First-principles data

Ge(OEt)4 adsorbed on hydroxylated α-Al2O3(0001), with 15.3 bridging OH per nm², coverage 0.73 × 10¹⁴ cm⁻², molecular state | rev-vdW-DF2//r2SCAN+rVV10 (remark: not checked against measurements) | adsorption energy, negative when adsorption is favourable: -1.03 eV
C6H6(ads) on TiN(100) with N/Ti termination | RPBE//rev-vdW-DF2 (remark: the same calculation in rev-vdW-DF2 missed its lab check) | surface binding energy of the adsorbate, Eb (negative if bound): 0.36 eV | formation energy with CH4(g) and H2(g) as reference states: 7.36 eV
atomic N on the mono-Cl Ge(100) 2×1 dimer surface, 0.78/nm² coverage | r2SCAN+rVV10 (remark: not checked against measurements; distant slab atoms move, so it may depend on the cell's size; a bond of the surface opens) | adsorption energy, negative when adsorption is favourable: -3.49 eV | adsorption energy per half N2 molecule consumed, free N2 as reference: 1.31 eV
PhSH adsorbed on amorphous SiO2 with 4.1 F per nm², coverage 0.69 × 10¹⁴ cm⁻², molecular state | rev-vdW-DF2//r2SCAN+rVV10 (remark: not checked against measurements; one small patch, and a learned potential made the glass; the surface is metastable, as it has a lower form) | adsorption energy, negative when adsorption is favourable: -0.60 eV
CH3I(ads) on CoSi(100) with Co/Si termination | rev-vdW-DF2 (remark: this method missed its lab check) | surface binding energy of the adsorbate, Eb (negative if bound): -1.03 eV | formation energy w.r.t. CH4(g) + HI(g) + H2(g): -0.37 eV
Co(CO)3(NO) adsorbate on the Si termination of CoSi2(111) with an existing CO adlayer (3.6 CO nm⁻²), periodic surface cell of 1.12 square nanometres | r2SCAN+rVV10//rev-vdW-DF2 (remark: the same calculation in rev-vdW-DF2 missed its lab check on clean surfaces) | surface binding energy of the adsorbate, Eb (negative if bound): -0.51 eV | adsorption energy difference from the bare surface (positive if weaker): -0.05 eV
F* on clean Au(111), 0.86/nm² coverage | r2SCAN+rVV10 (remark: this method missed its lab check; the real surface's reconstruction is left out) | adsorption energy, negative when adsorption is favourable: -2.96 eV | adsorption energy per half F2 molecule consumed, free F2 as reference: -2.10 eV
RuF4 on the Al-terminated (100) surface of RuAl precovered with 7.4 C/nm², periodic surface cell of 1.07 square nanometres | optB88-vdW//rev-vdW-DF2 (remark: the same calculation in rev-vdW-DF2 missed its lab check on clean surfaces; the surface itself rearranges; the layer rearranges into a lower form than its reference; the layer has a lower arrangement that the search missed; the search may have missed a lower arrangement of the layer) | surface binding energy of the adsorbate, Eb (negative if bound): -7.18 eV | adsorption energy difference from the bare surface (positive if weaker): 1.45 eV
H2O adsorbed on the (0001) face of β-Si3N4 carrying 6.0 × 10¹⁴ cm⁻² NH2 and 6.0 × 10¹⁴ cm⁻² NH, coverage 0.67 × 10¹⁴ cm⁻², molecular state | r2SCAN+rVV10 (remark: not checked against measurements) | adsorption energy, negative when adsorption is favourable: -0.57 eV
HCl on an unsupported h-BN monolayer, coverage 0.74 × 10¹⁴ cm⁻², molecular state | rev-vdW-DF2//r2SCAN+rVV10 (remark: not checked against measurements) | adsorption energy, negative when adsorption is favourable: -0.18 eV
H2 on O-precovered Mo(110) (10.7 O/nm²), periodic surface cell of 1.12 square nanometres | RPBE//rev-vdW-DF2 (remark: the same calculation in rev-vdW-DF2 missed its lab check on clean surfaces; the layer has a lower arrangement that the search missed) | surface binding energy of the adsorbate, Eb (negative if bound): 0.01 eV
hexafluorobutadiene adsorbed on bare rutile SnO2(110), coverage 0.78 × 10¹⁴ cm⁻², molecular state | rev-vdW-DF2//r2SCAN+rVV10 (remark: not checked against measurements; electrons probably enter the slab's conduction band, so it's sensitive to the cell and method; a lower structure may have been missed; depends on the slab's thickness) | adsorption energy, negative when adsorption is favourable: -2.95 eV
O3 on pristine cubic (bixbyite) Y2O3(111), coverage 0.52 × 10¹⁴ cm⁻², molecular state | r2SCAN+rVV10 (remark: the gap nearly closes, so it's sensitive to the cell and method) | adsorption energy, negative when adsorption is favourable: -1.96 eV
adsorbed BH2Cl on Cu(111) | rev-vdW-DF2 (remark: this method missed its lab check) | surface binding energy of the adsorbate, Eb (negative if bound): -1.01 eV | formation energy w.r.t. BH3(g) + HCl(g) + H2(g): -1.96 eV
MoCl5 on hydroxylated m-HfO2 (-111) with 2.3 on-top OH, 2.3 bridging OH and 2.3 co-adsorbed H2O molecules per nm², coverage 0.76 × 10¹⁴ cm⁻², molecular state | RPBE-D3//r2SCAN+rVV10 (remark: not checked against measurements; partly dissociated, with a bond stretched by over 18%; a bond of the surface opens) | adsorption energy, negative when adsorption is favourable: -2.66 eV
CO2 adsorbed on Si-terminated t-MoSi2(112) | optB88-vdW//rev-vdW-DF2 (remark: the same calculation in rev-vdW-DF2 missed its lab check) | surface binding energy of the adsorbate, Eb (negative if bound): -0.83 eV | formation energy w.r.t. H2O(g) + CH4(g) + H2(g): 1.04 eV